First-principles data

| Crystal | Symmetry | System | experiment | Theory | Ionization potential (IP) [eV] |
|---|---|---|---|---|---|
| Cs2CuMnCl6 | I4/mmm | (100) surface, 7.2 Å film | - | GGA-PBEsol | 5.60 |
| h-BN | P63/mmc | 2D sheet, 5 layers | - | rev-vdW-DF2 | 6.03 |
| Rb2Te5(001) surface | C2/m | 10.2 Å film | - | GGA-PBEsol | 3.36 |
| SrMgZn2Ge2 | P-3m1 | (11-20) surface, 8.6 Å film | - | HSE | 3.42 |
| LiCN4H2O | P-1 | 2D sheet, 2 layers | - | r²SCAN+D3(BJ) | 5.98 |
| BrCsO4(001) surface | I41/amd | 18.5 Å film | - | HSE12s | 8.96 |
| InGaZnO4 | R3m | (11-20) surface, 8.3 Å film | - | r²SCAN | 6.24 |
| BrHORb2(010) surface | P21/m | 4.4 Å film | - | GGA-PBEsol | 4.74 |
| BiSiTe3 | R-3 | 2D sheet, 3 layers | - | r²SCAN | 5.18 |
| brookite O2Ti(010) surface | - | 13.8 Å film | O2Ti (anatase, I41/amd): ionisation energy 7.3 eV (valence band maximum relative to vacuum) | r²SCAN | 8.12 |
| KNa2Se4V | - | (100)-oriented film, about 11 Å thick (on the ordered crystal's own axes), with Te for the outermost Se | - | HSE | 5.89 |
| Mg6S5Se | C2/m | (010) surface, 5.5 Å film | - | r²SCAN+D3(BJ) | 4.81 |
| BaP2SrZn(010) surface | Cmc21 | 8.3 Å film | - | r²SCAN | 2.21 |
| LaYS3 | P21/m | (010) surface, 11.9 Å film | - | HISS | 6.18 |
| Cd2Pb4Se5Te(10-10) surface | P-3m1 | 7.4 Å film | - | HSE | 5.10 |
| Al2InNP2(100) surface | I-4m2 | 9.4 Å film | - | DFT-LDA | 4.99 |